Calculated properties

Task: estimate the r2SCAN meta-GGA result for CdP2O6 (cadmium metaphosphate) (space group I-4, no. 82) (gap: HSE06, wavelength: 589, thickness: 500).
Answer: calculated Kane energy of the transition across the least direct gap 0.14 eV

Q: What does r2SCAN meta-GGA give for ZnBeO2 (space group Pna21, no. 33) (gap: HSE06, wavelength: 589, thickness: 500)?
A: The calculated Kane energy of the transition across the least direct gap is 1.78 eV.

Q: What does r2SCAN meta-GGA give for BaZnBr4 (space group I41/a) (gap: HSE06, wavelength: 589, thickness: 500)?
A: The calculated Kane energy of the transition across the least direct gap is 3.27 eV.

Q: What does r2SCAN meta-GGA give for BiCd2GaO6 (space group R3) (gap: HSE06, wavelength: 589, thickness: 500)?
A: The calculated Kane energy of the transition across the least direct gap is 0.05 eV.

Task: estimate the r2SCAN meta-GGA result for NaLiMg2Cl6 (space group C2/m) (gap: HSE06, wavelength: 589, thickness: 500).
Answer: calculated Kane energy of the transition across the least direct gap 7.11 eV

Q: What does r2SCAN+rVV10 give for rhombohedral perovskite cesium germanium trichloride (gap: HSE06, wavelength: 589, thickness: 500)?
A: The calculated Kane energy of the transition across the least direct gap is 5.56 eV.

Q: What does r2SCAN+rVV10 give for Be3Ga7AlI16 (space group P1) (gap: HSE06, wavelength: 589, thickness: 500)?
A: The calculated Kane energy of the transition across the least direct gap is 0.42 eV.

Task: estimate the r2SCAN meta-GGA result for Sr2AlNbO6 (space group Fm-3m) (gap: HSE06, wavelength: 589, thickness: 500).
Answer: calculated Kane energy of the transition across the least direct gap 0.00 eV

Task: estimate the r2SCAN+rVV10 result for cubic cesium hexabromostannate (gap: HSE06, wavelength: 589, thickness: 500).
Answer: calculated Kane energy of the transition across the least direct gap 0.00 eV

Task: estimate the r2SCAN meta-GGA result for C11H9O10 (space group P-3, no. 147) (gap: G0W0, wavelength: 589, thickness: 500).
Answer: calculated Kane energy of the transition across the least direct gap 0.00 eV